When Cr on the Si site (CrSi) in 3C-SiC (q = +1, 1 unpaired spin) is calculated with DFT (r2SCAN), the minimum principal value of the onsite force-constant tensor Φii of the chromium atom is 22.4 eV/Å², the intermediate principal value of the onsite force-constant tensor Φii of the chromium atom is 22.4 eV/Å² and the on-site force constant of Cr along the stiffest direction is 29.9 eV/Å².